First-principles data

bare TiN(100) surface, ordered monolayer of the thiol C18H38S (R-SH → RS* + ½ H2, R = octadecyl), molecules packed at 3.74 per nm², 1 to a cell / rev-vdW-DF2 (remark: this kind of calculation missed its lab check) / monolayer thickness (from the uncoated surface's top atom to the molecules', not counting H) 17.7 Å
bare Mo(110), ordered monolayer of the phosphonic acid C18H39O3P (R-PO(OH)2 → RPO3* + H2, R = octadecyl), 4.77 molecules per nm², 1 per cell / rev-vdW-DF2 (remark: this kind of calculation missed its lab check) / monolayer thickness (from the uncoated surface's top atom to the molecules', not counting H) 22.1 Å
bare Cu(111), ordered monolayer of the thiol C12H23F3S (R-SH → RS* + ½ H2, R = 12,12,12-trifluorododecyl), 4.55 molecules per nm², 1 per cell / rev-vdW-DF2 (remark: this kind of calculation missed its lab check; without the metal adatoms that real thiolates bind) / monolayer thickness (from the uncoated surface's top atom to the molecules', not counting H) 15.2 Å
bare Ru(0001) surface, ordered monolayer of the phosphonic acid C10H6F17O3P (R-PO(OH)2 → RPO3* + H2, R = 1H,1H,2H,2H-perfluorodecyl), molecules packed at 3.17 per nm², 2 to a cell / rev-vdW-DF2 (remark: this kind of calculation missed its lab check) / monolayer thickness (from the uncoated surface's top atom to the molecules', not counting H) 14.4 Å
bare W(110) surface, ordered monolayer of the thiol C11H24S (R-SH → RS* + ½ H2, R = undecyl), molecules packed at 4.04 per nm², 2 to a cell / rev-vdW-DF2 (remark: this kind of calculation missed its lab check) / monolayer thickness (from the uncoated surface's top atom to the molecules', not counting H) 12.6 Å
bare monoclinic HfO2(-111), ordered monolayer of the carboxylic acid C19H38O2 (R-COOH → RCOO* + H*, R = octadecyl, H* on a surface anion), 2.29 molecules per nm², 1 per cell / rev-vdW-DF2 (remark: this kind of calculation missed its lab check) / monolayer thickness (from the uncoated surface's top atom to the molecules', not counting H) 10.6 Å
hydroxylated α-Al2O3(0001), with 15.3 bridging OH per nm², ordered monolayer of the aminosilane C6H17NSi (O-H* + R-SiMe2(NMe2) → O-SiMe2R* + HNMe2, R = ethyl), 3.41 molecules per nm², 2 per cell / rev-vdW-DF2 (remark: this kind of calculation missed its lab check) / monolayer thickness (from the uncoated surface's top atom to the molecules', not counting H) 4.2 Å
clean (001) surface of monoclinic WO3, ordered monolayer of the sulfonic acid C12H26O3S (R-SO3H → RSO3* + H*, R = dodecyl, H* on a surface anion), molecules packed at 3.69 per nm², 2 to a cell / rev-vdW-DF2 (remark: this kind of calculation missed its lab check; protons moved, so the layer isn't quite the equation's product) / monolayer thickness (from the uncoated surface's top atom to the molecules', not counting H) 11.3 Å